DFT results

r²SCAN gives Er_{Al} in α-AlF3 (space group R-3c) an erbium Bader net charge at a total defect charge of 0 of 2.40 e.